| Crystal | Symmetry | System | Method | Remark | Result |
|---|---|---|---|---|---|
| amorphous In-Ga-Zn oxide (In:Ga:Zn = 1:4:1) | - | Zn atom (bonded to 4 O; to 5 O without the defect; 3.51 Å from the defect) at an O vacancy (charge +2; the missing O was bonded to 2 Ga and 1 Zn; nearest metals Zn at 2.0 Å, Ga at 2.4 Å, Ga at 3.0 Å, Zn at 3.5 Å and In at 3.6 Å) | DFT (r2SCAN) | not checked against measurements; a learned potential made the glass; without the cell's charged background, about 0.2 eV higher per unit of positive charge; with the core hole its sign may differ | ΔEB(Zn 1s, initial state) with respect to the pristine-film Zn average 0.39 eV; Zn 1s BE shift (initial state only, same atom, defective minus pristine) 0.20 eV |
| Si-site vacancy in the interface region of SiO₂ on a 4H-SiC(112̄0) substrate | - | 5.3 Å into the 4H-SiC from interface 1, at a site bonded to 4 C, Fermi level at the VBM of 4H-SiC, against Si | HISS | one site in one model; not checked against measurements | formation energy of the defect with charge q = -1 9.96 eV; formation energy of the defect with charge q = -2 12.81 eV; formation energy of the defect with charge q = -3 15.99 eV; formation energy of the defect with charge q = -4 19.76 eV |
| wurtzite GaN | P63mc | P on N's site next to interstitial N, charge +1, C1 symmetry | PBEsol at r²SCAN's lattice | - | mean P–N distance (defect P to 2 N neighbours) 1.774 Å; mean N–Ga distance (defect N to 3 Ga neighbours) 1.912 Å |
| bare NiSi(010), in the setting Pnma, whose b is the shortest axis | - | C atom (in C2H6N; bonded to 3 H and N; one of 2 alike) of reacted Sn(NMe2)4 (split into C6H18N3Sn (on Ni and Si) and C2H6N (on Si)), coverage 0.44 per nm² | PBEsol ΔSCF on r²SCAN+rVV10 geometries | its lab check passed, but had no case like this; the thin slab distorts; the surface is metastable, as it has a lower form; other products may be lower | binding energy of the C 1s photoemission line (zero at the Fermi level, calibrated using one measured line) 285.29 eV |
| Mo in place of Ni at the Σ = 5 (310) symmetric tilt grain boundary (tilt axis [001]) in fluorite NiSi₂ | - | one solute per 0.92 nm² of boundary area | RPBE | not checked against measurements; may depend strongly on the coverage; the fracture surfaces are metastable; the cut leaves faces that lie above the crystal's plain ones | Rice-Wang change in work of separation per solute atom, solute left in its as-cleaved position (negative if embrittling) 0.51 eV |
| Hf0.5Zr0.5O2/SiO2 on Si(001) | - | O atom (bonded to 1 H at 0.98 Å, 1 Zr at 2.25 Å and 2 Hf at 2.27 Å; bonded to the added H; 4.4 Å into the amorphous Hf0.5Zr0.5O2 from the SiO2/Hf0.5Zr0.5O2 interface nearest the channel's upper face) at interstitial H (charge +1; 4.9 Å into the amorphous Hf0.5Zr0.5O2 from the SiO2/Hf0.5Zr0.5O2 interface nearest the channel's upper face) in a stack | HSE06 ΔSCF | atoms' shifts narrowly missed their lab check; one small model of the interface; a final state kept from drawing electrons into an empty level; includes this model's interface dipole | O 1s BE shift vs. the mean BE inside defect-free a-SiO₂ on the channel's top surface 0.56 eV |
| clean β-Ga₂O₃(010) surface | - | etch step *Ga + *OH + HCl(g) → *Ga-Cl + H2O(g) (HCl turning OH into H2O; once the site has reacted with 1 HCl), periodic slab with a lateral area of 1.37 nm² | RPBE//r²SCAN+rVV10 | not checked against measurements; a barrierless path may exist; the surface is metastable, as it has a lower form | activation energy Ea with respect to the adsorbed reactant state 0.29 eV; transition-state energy minus the sum of the isolated reactant energies 0.34 eV; reverse barrier from the adsorbed products 0.94 eV |
| Mo(CO)₂* → Mo(CO)* + CO* on the Mo/Si-terminated tetragonal MoSi₂(110) surface | - | - | optB88-vdW//rev-vdW-DF2 | the same calculation in rev-vdW-DF2 missed its lab check | energy barrier for the surface reaction from the adsorbed initial state 0.63 eV |